crystal & case & functional & remark & adsorbate binding energy E$_{b}$ (more negative = stronger binding) [eV] \\
\hline
SiMeCl3 adsorbed on amorphous SiO2 with 4.1 OH per nm² & adsorbed without dissociation, 0.69/nm² & rev-vdW-DF2//r2SCAN+rVV10 & the same calculation in r2SCAN+rVV10 missed its lab check; one small patch, and a learned potential made the glass; the surface is metastable, as it has a lower form & -0.66 \\